ZnSnAs$_2$ (P3m1, No. 156)
functional: PBE
remark: doubtful
G$_{VRH}$: 25.58 GPa
VRH-averaged elastic modulus E: 65.55 GPa
elastic stiffness constant C$_{11}$: 94.29 GPa
elastic stiffness constant C$_{12}$: 40.25 GPa
elastic stiffness constant C$_{13}$: 21.02 GPa
elastic stiffness constant C$_{33}$: 97.68 GPa
measured: ZnSnAs2 (I-42d): Young's modulus 98 GPa

ordered Ge$_{0.2}$Si$_{0.8}$ (C2/m, No. 12), (001) surface, 8.3 Å film, hydrogen-capped
functional: HSE06@PBE
calculated bandgap energy: 2.2 eV
measured: Ge0.2Si0.8 (alloy, amorphous): optical gap 1.62 eV (film, hydrogenated (a-Si1-xGex:H), glow discharge)

PdPtGeSi (Pmn2$_1$, No. 31)
functional: PET-OMat-S (machine-learned potential)
compression modulus: 144 GPa

SnPb2Ge3 (I-4m2), (100) surface, 9.0 Å film
functional: PBE
remark: doubtful
mean density of states in a window of roughly ±0.2 eV centred on E$_F$: 0.175 states/eV per atom

ordered Zn$_{0.5}$Cd$_{0.5}$Te (R3m, No. 160), V$_{Te}^{0}$ defect (next to 1 Cd and 3 Zn), 28-atom cell
functional: PBE
mean radial shift ⟨Δr⟩ of the defect's first neighbours (negative if inward): 0.007 angstrom
max. displacement of host atoms: 1.561 angstrom

ordered In$_{0.5}$Al$_{0.5}$P$_{0.5}$Sb$_{0.375}$As$_{0.125}$ (Cm, No. 8)
functional: PBEsol
E$_{form}$: -0.2 eV atom⁻¹

ordered Sn$_{0.5}$Ge$_{1.5}$SiN$_4$ (Pm, No. 6), Sn$_{Si}^{0}$ defect (site 1 of 2), 28-atom cell, from the pure elements
functional: PET-OMat-S (machine-learned potential)
E$_{form}$: 4.1 eV

Ta2NbRu3 (P4/mmm), (110) surface, 8.6 Å film
functional: PBE
remark: doubtful: it includes the strain energy of another functional's geometry
surface energy per unit area: 2.4 J/m²

Ti$_2$TaMo$_3$ (Cmmm, No. 65), (010) surface, 6.9 Å film
functional: EAM (force field)
surface energy per unit area: 1.9 J/m²

cubic SrSi$_2$, (001) surface, 9.7 Å film
functional: r2SCAN+D4
surface energy per unit area: 1.0 J/m²

ordered Bi$_2$Sb$_2$Te$_{1.5}$Se$_{1.5}$ (Cm, No. 8)
functional: LDA
E$_{form}$: -0.1 eV atom⁻¹

WTiC$_2$ (R$\bar{3}$m, No. 166), (11$\bar{2}$0) surface, 9.1 Å film
functional: PBEsol
workfunction: 4.3 eV

ordered In$_{0.4}$Ga$_{0.4}$Al$_{0.2}$P (Cm, No. 8)
functional: PBEsol
longitudinal sound velocity v$_l$ (polycrystalline): 5.666 km/s
isotropic aggregate V$_S$: 3.174 km/s
θ$_D$ from elastic constants: 374.5 K

InScS$_3$ (P6$_3$/mmc, No. 194), In$_{i}^{0}$ defect, 30-atom cell
functional: optB88-vdW
calculated widest band gap in the vicinity of the Fermi level: 0.466 eV
calculated E$_{gap}$ (HOMO-LUMO): 0.000 eV

W3Mo2 (C2/m), (100) surface, 19.5 Å film
functional: PBEsol
workfunction: 4.4 eV

Si2GeO6 (C222)
functional: HSE06+D3(BJ)
remark: doubtful: it includes the strain energy of another functional's geometry
mixing energy relative to SiO$_2$ and GeO$_2$ in the P6422 structure: 1.576 meV atom⁻¹